| Compound | Space group | Method | Result |
|---|---|---|---|
| orthorhombic Y2BeO4 | Pnma | r²SCAN | electron band mass 0.55 m₀ |
| orthorhombic Y3AlSe6 | Cmc2_1 | r²SCAN+rVV10 | Y 4d electron count per atom (filled states) 1.7; Al 3p electron count per atom (filled states) 1.7; Se 4p electron count per atom (filled states) 4.7; selenium 4p band centre (filled states only, valence band top at zero) -2.06 eV |